Calculated properties

crystal & case & functional & remark & result \\
\hline
TiN(111), with a full layer of NH in the places of the next N & HfCl4 adsorbed, 0.93 nm² cell & transition-state theory on optB88-vdW//r2SCAN+rVV10 & not checked against measurements & activation energy for molecular desorption from the Arrhenius equation at 250 °C 1.33 eV; log10 of the rate coefficient for molecular desorption in s⁻¹ at 150 °C 1.9; log10 of the rate coefficient for molecular desorption in s⁻¹ at 250 °C 5.0; log10 of the rate coefficient for molecular desorption in s⁻¹ at 350 °C 7.0; log10 of the rate coefficient for molecular desorption in s⁻¹ at 450 °C 8.4 \\
amorphous HfO$_2$ with 6.7 OH per 100 Å² of surface & HfI4 adsorbed on a full inhibitor layer of acetic acid (bound by AcOH + OH* → C2H3O2* + H2O; 6.7 per nm²), simulation cell cross-section 1.19 nm² & transition-state theory on ωB97M-V//r2SCAN+rVV10 & not checked against measurements; one patch of a glass that a learned potential made; with estimated vibrations & activation energy for molecular desorption from the Arrhenius equation at 250 °C 1.80 eV; log10 of the rate coefficient for molecular desorption in s⁻¹ at 150 °C -2.2; log10 of the rate coefficient for molecular desorption in s⁻¹ at 250 °C 1.9; log10 of the rate coefficient for molecular desorption in s⁻¹ at 350 °C 4.6 \\